Calculations on hexafluorobutadiene adsorbed on hydroxylated monoclinic HfO2(-111), with 2.3 terminal OH and 2.3 bridging OH per nm² (non-dissociative adsorption, θ = 0.76 nm⁻²) with r²SCAN+rVV10 (remark: a bond of the surface opens) yield a shortest F(adsorbate)-Hf(surface) bond length of 2.52 Å, a shortest C(adsorbate)-Hf(surface) bond length of 2.37 Å, a shortest C(adsorbate)-O(surface) bond length of 1.34 Å, a shortest O-H···F hydrogen bond length, from surface H to acceptor F of 1.89 Å, a largest change in carbon-carbon bond length on adsorption of 0.213 Å and a largest-magnitude change in C-F bond length on adsorption (signed) of 0.101 Å.